Simulation summary

r2SCAN+rVV10 run on bond-switching model of amorphous SiO2 at normal density, one CO molecule, at the migration bottleneck of one glass model, inside a ring with 7 Si and 7 O members, centred 2.36 Å from the nearest atom before gas insertion, tightest contact 2.57 Å from guest C to host O (remark: the glass is a bond-switching model) finished: length of the activated jump = 6.8 angstrom, largest net atomic displacement in the glass network on barrier crossing = 0.2 angstrom, Em of that single hop from its higher-energy site (coarser settings) = 0.49 eV, energy barrier for that single jump from its lower-energy side at coarser settings = 0.71 eV
r2SCAN+rVV10 run on porous organosilicate glass (SiCOH) with two methyl groups to three Si (modelled as Si27C18O45H54), one He atom, at one cell's bottleneck, centred 2.55 Å from the nearest atom of the undisturbed glass, closest contact He to H 2.63 Å (remark: the glass is a bond-switching model) finished: length of the activated jump = 5.9 angstrom, largest net atomic displacement in the glass network on barrier crossing = 0.0 angstrom, Em of that single hop from its higher-energy site (coarser settings) = 0.01 eV, energy barrier for that single jump from its lower-energy side at coarser settings = 0.02 eV
r2SCAN+rVV10 run on amorphous SiN:H containing 20 at.% hydrogen (modeled as Si44N62H26), one H2 molecule, one supercell's bottleneck, ring window of 6 Si + 6 N atoms, centered 1.23 Å from the nearest atom of the guest-free host, minimum contact distance d(H–H) = 1.65 Å (remark: the glass is a bond-switching model) finished: length of the activated jump = 3.8 angstrom, largest net atomic displacement in the glass network on barrier crossing = 0.3 angstrom, Em of that single hop from its higher-energy site (coarser settings) = 0.59 eV, energy barrier for that single jump from its lower-energy side at coarser settings = 1.62 eV
r2SCAN+rVV10 run on hydrogenated amorphous carbon (a-C:H) with 36% H (modelled as C96H54), one CO2 molecule, at one cell's bottleneck, in a ring of 24 C atoms, centred 2.03 Å from the nearest atom of the undisturbed glass, closest contact O to H 1.91 Å (remark: the glass is a bond-switching model; for the intact gas, which may also react with the glass) finished: length of the activated jump = 2.1 angstrom, largest net atomic displacement in the glass network on barrier crossing = 0.8 angstrom, Em of that single hop from its higher-energy site (coarser settings) = 0.11 eV, energy barrier for that single jump from its lower-energy side at coarser settings = 0.21 eV
r2SCAN+rVV10 run on non-crystalline silicon oxycarbide containing 9 atom % C but no H (simulation cell Si42C10O64), one HCl molecule, in the ring of 10 Si, 1 C and 9 O forming one cell's limiting constriction, whose centre lies 2.32 Å from the nearest atom of the undistorted network, shortest contact 1.65 Å for H···O (remark: the glass is a bond-switching model; for the intact gas, which may also react with the glass; the top is approximate, as no saddle converged) finished: length of the activated jump = 4.9 angstrom, largest net atomic displacement in the glass network on barrier crossing = 0.3 angstrom, Em of that single hop from its higher-energy site (coarser settings) = 0.87 eV, energy barrier for that single jump from its lower-energy side at coarser settings = 1.00 eV
r2SCAN+rVV10 run on amorphous-phase Al2O3, one N2 molecule, bottleneck site of one supercell, within a ring formed by 5 Al and 5 O atoms, centred 1.66 Å from the closest atom of the undistorted network, shortest contact N···Al = 2.02 Å (remark: a learned potential made the glass; bonds of the glass change; for the intact gas, which may also react with the glass; the gas is partly an ion, which semilocal DFT favours; a lower path may be missing) finished: length of the activated jump = 4.3 angstrom, largest net atomic displacement in the glass network on barrier crossing = 0.8 angstrom, Em of that single hop from its higher-energy site (coarser settings) = 0.33 eV, energy barrier for that single jump from its lower-energy side at coarser settings = 4.26 eV
r2SCAN+rVV10 run on carbon-doped oxide (SiCOH) with one CH3 for every three Si (amorphous Si30C10O55H30 model), one Xe atom, diffusion bottleneck in a single cell, its center 1.5 Å from the closest atom of the guest-free glass, closest contact d(Xe–H) = 2.81 Å (remark: the glass is a bond-switching model) finished: length of the activated jump = 8.6 angstrom, largest net atomic displacement in the glass network on barrier crossing = 2.1 angstrom, Em of that single hop from its higher-energy site (coarser settings) = 0.35 eV, energy barrier for that single jump from its lower-energy side at coarser settings = 1.30 eV
r2SCAN+rVV10 run on sp²-bonded a-BN, one H2 molecule, at the migration bottleneck of one glass model, inside a ring with 7 B and 7 N members, centred 2 Å from the nearest atom before gas insertion, tightest contact 1.93 Å from guest H to host N (remark: the glass is a bond-switching model; for the intact gas, which may also react with the glass) finished: length of the activated jump = 5.5 angstrom, largest net atomic displacement in the glass network on barrier crossing = 0.1 angstrom, Em of that single hop from its higher-energy site (coarser settings) = 0.89 eV, energy barrier for that single jump from its lower-energy side at coarser settings = 1.65 eV
r2SCAN+rVV10 run on a-SiOCN containing 11 at.% H (Si40O40N18C10H14 cell), one Kr atom, bottleneck in one cell, ring of 8 Si + 1 C + 2 N + 5 O, center 2.12 Å from the closest atom of the pristine glass, closest contact d(Kr–H) = 2.40 Å (remark: the glass is a bond-switching model) finished: length of the activated jump = 4.9 angstrom, largest net atomic displacement in the glass network on barrier crossing = 0.1 angstrom, Em of that single hop from its higher-energy site (coarser settings) = 0.95 eV, energy barrier for that single jump from its lower-energy side at coarser settings = 1.00 eV
r2SCAN+rVV10 run on borosilicate glass (Si30B8O72 model, Si:B = 15:4), one H2 molecule, at the migration bottleneck of one glass model, inside a ring with 7 Si and 7 O members, centred 2.06 Å from the nearest atom before gas insertion, tightest contact 2.16 Å from guest H to host O (remark: the glass is a bond-switching model) finished: length of the activated jump = 5.7 angstrom, largest net atomic displacement in the glass network on barrier crossing = 0.3 angstrom, Em of that single hop from its higher-energy site (coarser settings) = 0.25 eV, energy barrier for that single jump from its lower-energy side at coarser settings = 0.42 eV
r2SCAN+rVV10 run on amorphous-phase Si4O5N2, one Cl2 molecule, in the ring of 8 Si, 3 N and 5 O forming one cell's limiting constriction, whose centre lies 2.13 Å from the nearest atom of the undistorted network, shortest contact 2.57 Å for Cl···O (remark: a learned potential made the glass; for the intact gas, which may also react with the glass) finished: length of the activated jump = 7.3 angstrom, largest net atomic displacement in the glass network on barrier crossing = 0.5 angstrom, Em of that single hop from its higher-energy site (coarser settings) = 2.66 eV, energy barrier for that single jump from its lower-energy side at coarser settings = 4.17 eV
r2SCAN+rVV10 run on amorphous-phase Al2SiO5, one Ar atom, in the ring of 3 Al, 3 Si and 6 O forming one cell's limiting constriction, whose centre lies 1.62 Å from the nearest atom of the undistorted network, shortest contact 2.43 Å for Ar···O (remark: a learned potential made the glass; bonds of the glass change) finished: length of the activated jump = 5.9 angstrom, largest net atomic displacement in the glass network on barrier crossing = 0.5 angstrom, Em of that single hop from its higher-energy site (coarser settings) = 1.78 eV, energy barrier for that single jump from its lower-energy side at coarser settings = 2.99 eV
r2SCAN+rVV10 run on Si22C22O33H66 supercell representing low-k OSG (SiCOH) with one terminal methyl per Si, one NH3 molecule, one amorphous cell, at the diffusion path's bottleneck, nearest atom 1.61 Å from its center in the gas-free matrix, minimum penetrant–matrix distance H–H 1.97 Å (remark: the glass is a bond-switching model; one of the path's saddles is unconfirmed, so the barrier may be too low; a lower path may be missing; the top is approximate, as no saddle converged) finished: length of the activated jump = 3.4 angstrom, largest net atomic displacement in the glass network on barrier crossing = 1.0 angstrom, Em of that single hop from its higher-energy site (coarser settings) = 0.00 eV, energy barrier for that single jump from its lower-energy side at coarser settings = 0.35 eV
r2SCAN+rVV10 run on amorphous Si28B6P4O75 (BPSG, 3 B : 2 P : 14 Si), one CH4 molecule, diffusion bottleneck in a single cell, its center 2.88 Å from the closest atom of the guest-free glass, closest contact d(H–O) = 2.45 Å (remark: the glass is a bond-switching model; bonds of the glass change; the gas only turns or shifts at the saddle; counted from a lower form of the glass) finished: length of the activated jump = 0.1 angstrom, largest net atomic displacement in the glass network on barrier crossing = 2.1 angstrom, Em of that single hop from its higher-energy site (coarser settings) = 0.90 eV, energy barrier for that single jump from its lower-energy side at coarser settings = 1.17 eV
r2SCAN+rVV10 run on Si32C16O48H32 supercell representing OSG (SiCOH) with one CH2 bridge per three oxygen bridges, one Ne atom, site: bottleneck of one cell, ring atoms: 8 Si, 2 C, 6 O, center to nearest atom of undisturbed glass: 1.51 Å, closest contact: Ne–H 2.34 Å (remark: the glass is a bond-switching model) finished: length of the activated jump = 7.5 angstrom, largest net atomic displacement in the glass network on barrier crossing = 0.1 angstrom, Em of that single hop from its higher-energy site (coarser settings) = 0.30 eV, energy barrier for that single jump from its lower-energy side at coarser settings = 0.31 eV
r2SCAN+rVV10 run on silicon (amorphous, hydrogenated, 10 at.% H, cell formula H12Si108), one H2 molecule, one simulation cell's bottleneck, ring of 12 Si atoms, centered 1.46 Å from the closest atom of the pristine glass, closest contact H···H = 1.70 Å (remark: a learned potential made the glass; for the intact gas, which may also react with the glass) finished: length of the activated jump = 3.2 angstrom, largest net atomic displacement in the glass network on barrier crossing = 0.9 angstrom, Em of that single hop from its higher-energy site (coarser settings) = 0.59 eV, energy barrier for that single jump from its lower-energy side at coarser settings = 0.60 eV